Simulation summary

Compound, Symmetry, Case, Functional, Remark, Result
HgSe, -, "neutral V_Se in a sheet, 32-atom cell", HSE06 hybrid DFT, doubtful, ionization energy 5.70 eV
Ca3Pd2Ga3Ge, P-62m, "(10-10) surface, 18.8 Å film", r2SCAN meta-GGA, -, γ_surf 0.97 J m-2
Y2FeNiGe4 (010), Amm2, 6.1 Å film, GGA-PBEsol, "doubtful: the cells may differ in a second way, such as a distortion that only some of them made, so their differences needn't come from the stated change", work function φ 4.16 eV
USb, Pm-3m, "(110) surface, 13.0 Å film", DFT-LDA, -, total magnetic moment per atom 1.34 μB per atom